Computed values

When a sheet of InS (space group R-3m) (2 layers) is calculated with rVV10, the cleavage energy is 0.3 J/m2.
We ran rVV10 on a sheet of HfZrS2Se2 (space group C2/m) (1 layer) and found that its cleavage energy is 0.4 J/m2.